Computed values

According to LDA, Ge$_3$C in P$\bar{3}$m1 (remark: without LO-TO splitting) has a top optical phonon of 639 cm⁻¹.
At the HSE06 level, SnCdAg$_2$Br$_6$ in R3 (at the lattice parameters of Na$_2$CdSnBr$_6$) shows a theoretical smallest direct gap of 3.290 eV.
According to PBEsol+DMFT, γ′-Ni$_3$Ti has a largest lasting moment of a d shell in the paramagnet of 0.109 μB, a largest instantaneous moment of a d shell of 1.612 μB and a mass enhancement of the quasiparticles of 1.192.
According to r2SCAN, chalcopyrite CuGaSe2 in I-42d has a shear modulus (Hill average) of 32.39 GPa, a Young's modulus (Hill average) of 84.14 GPa, an elastic constant C11 of 96.59 GPa, an elastic constant C12 of 55.30 GPa, an elastic constant C13 of 56.44 GPa and an elastic constant C33 of 97.96 GPa.
According to PET-OMAD-S (machine-learned potential), ZnRhSc$_2$ in Fm$\bar{3}$m has a lowest optical phonon at the zone centre (negative if imaginary) of 101.2 cm⁻¹.
At the PET-OMat-S (machine-learned potential) level, RhIrBaC$_2$ in I$\bar{4}$m2 shows a shear modulus (Hill average) of 48.84 GPa, a Young's modulus (Hill average) of 129.1 GPa, an elastic constant C11 of 252.2 GPa, an elastic constant C12 of 165.7 GPa, an elastic constant C13 of 19.89 GPa and an elastic constant C33 of 215.9 GPa.
At the LDA level, TaVGe$_4$ in C2/m (at 5 GPa) shows a theoretical band gap of 0.00 eV.
At the WC level, bismuth oxyselenide in I4/mmm (under +1.2% shear between [100] and [001]) shows a theoretical band gap of 0.37 eV.
At the HSE06 level, YTa2Si2C in P4/mmm (remark: doubtful: it includes the strain energy of another functional's geometry) shows an energy of formation of -0.63 eV per atom.
According to PET-OMat-S (machine-learned potential), MoW$_4$Nb in P3m1 has a shear modulus (Hill average) of 113.5 GPa, a Young's modulus (Hill average) of 298.4 GPa, an elastic constant C11 of 412.7 GPa, an elastic constant C12 of 188.1 GPa, an elastic constant C13 of 201.7 GPa and an elastic constant C33 of 399.4 GPa.
According to HSE06, Nb3Mo in P4/mmm has a volume of 17.1 Å³ per atom.
At the PBEsol level, BaCu2HfS4 in I222 (+2.4% uniaxial strain along [100], other dimensions held) shows an energy relative to the unstrained cell of 3.425 meV/atom and a uniaxial stress, positive in tension of 1.985 GPa.
At the PET-MAD-S 1.6 (machine-learned potential) level, PbMg3SeTe3 in P3m1 shows an energy of formation of -0.95 eV per atom.
At the PBEsol level, PdNi2Al in P4/mmm (remark: without LO-TO splitting) shows a top optical phonon of 310 cm⁻¹.
According to PBEsol, InCdPSe in R3m (remark: without LO-TO splitting) has a top optical phonon of 302 cm⁻¹.
According to PBE0, BaInFeF6 in P3m1 has a net moment of 0.56 μB per atom.